DFT-PBE predicts that Sr3Co8Al (space group #194) has a cell parameter a of 5.344 angstrom and a c of 16.17 angstrom. DFT-PBE predicts that ordered Mg0.5Hg0.5Se (space group #160) (biaxially strained by -0.8% in the (0001) plane) has a theoretical smallest valence-to-conduction band gap at the same k-point of 0.213 eV. AM05 gives Nb2CoCu (space group #123) a D(E) averaged from about 0.2 eV below to about 0.2 eV above E_F of 0.917 states/eV per atom, an average electron speed at the Fermi level of 3.202 10⁵ m/s, a spin polarisation near the Fermi level of 5.44 % and a largest local magnetic moment (spin contribution) of 1.243 μ_B. SCAN predicts that hexagonal Ni2In (space group #194) (remark: doubtful: the average over energy may be far from the value at the Fermi level itself, and can even change the other way) has a D(E) averaged from about 0.2 eV below to about 0.2 eV above E_F of 0.617 states/eV per atom. DFT-PBE gives Ti4VCN4 (space group #160) (biaxially strained by +1.5% in the (0001) plane) a strain perpendicular to the (0001) plane of -0.973 %. DFT-PBEsol predicts that ZrAl3-type Pd3Tl (space group #139) (biaxially strained by +1.5% in the (110) plane) has a cell parameter a of 4.099 angstrom, a c of 15.56 angstrom, a crystal density of 13.31 g/cm³, an average nearest-neighbor distance ⟨d_NN⟩ of 2.820 angstrom, a minimum distance from Pd to its nearest neighbors of 2.815 angstrom and a first-shell Pd bond distance (max.) of 2.944 angstrom. When unstrained Pd3Tl (D023, I4/mmm) is measured, a = 4.117, c = 15.274 Å. DFT-r2SCAN predicts that Zn2SSe (space group P3m1) (+0.75% biaxial strain in the (0001) plane) has an atomic volume of 21.4 Å³ per atom. PW91 gives LaFe4Sb12 (space group Im-3) a D(E) averaged from about 0.4 eV below to about 0.4 eV above E_F of 0.358 states/eV per atom. PBE+D3 gives a nanosheet of Bi3SbS3Te3 (isotropic in-plane strain of -1%) (remark: doubtful) a CBM depth below vacuum of 4.52 eV. DFT-PBEsol gives K2ZnO2 (space group #71) an atomic volume of 17.4 Å³ per atom. DFT-r2SCAN gives TiCu3O4 (space group P2/m) (at 4.5 GPa) a magnetic moment per atom of 0.12 μB/atom. PET-OMAD-S (machine-learned potential) predicts that InGaAl2Sb4 (space group Pmm2) has a Voigt–Reuss–Hill shear modulus of 24.74 GPa and an E_VRH of 63.35 GPa. PET-OMAD-S (machine-learned potential) predicts that palladium monosilicide (space group #194) has an E_f of -0.47 eV/atom. Experimentally, PdSi (Pnma) has a formation enthalpy of -57.8 kJ/mol, or -0.3 eV/atom. rev-vdW-DF2 predicts that MnPbCl6 (space group #146) has an E_f of -1.11 eV/atom. DFT-PBE gives VMoN2 (space group #156) (19% unlike-species pairs, P3m1 ordering) a D(E) averaged from about 0.4 eV below to about 0.4 eV above E_F of 0.388 states/eV per atom and an energy relative to the P3m1 ordering with 12% unlike pairs of -8.439 meV/atom. DFT-PBE gives HfSiC2 (space group #156) (+3% biaxial (0001) strain at constant perpendicular cell length) (remark: doubtful) a hole effective mass (harmonic mean over directions) of 1.966 m_e and an energy relative to the unstrained structure of 26.50 meV/atom.